Within HSE06-D3(BJ)//r2SCAN+rVV10, the reaction tBuCOOH → O2CtBu* + H* (by O-H scission; tBuCOOH = pivalic acid) on non-crystalline HfO2 with 6.7 surface OH groups per square nanometer (A = 1.19 nm² per cell) (remark: not checked against measurements; one patch of a glass that a learned potential made; other bonds change too) is found to have a reaction energy (from the separated reactants to the adsorbed products) of -1.72 eV.